We ran LDA on Sn-substituted anatase TiO2 (1 Sn on Ti sites per 16 formula units) (SG P-4m2, σ_ij = 0, ideal anatase axes, a ≤ b) (remark: the same calculation in r2SCAN+rVV10 missed its lab check) and found that its wavenumber of the soft transverse optical phonon polarised along a is 243 cm^-1, its soft-mode frequency ω_s in the b direction is 243 cm^-1, its soft-mode frequency along the c axis is 334 cm^-1, its soft-mode dielectric strength normalised to the sum over all polar phonons (E ∥ a) is 0.60, its proportion of the ionic dielectric response along b arising from the soft phonon is 0.60 and its fraction of the c-axis ionic permittivity due to the soft mode is 0.66.